First-principles data

wurtzite GaN (P63mc), F on N's site next to Fe on Ga's site, charge +2, Cs symmetry by HSE06 at r2SCAN's lattice → F–Fe bond length at the defect (72-site supercell, single k-point) 2.103 Å